DFT results

Crystal  Symmetry  Method  ΔH_f [eV per atom]
trigonal Ge2Se5Sn4Te  P3m1, No. 156  LDA  -0.30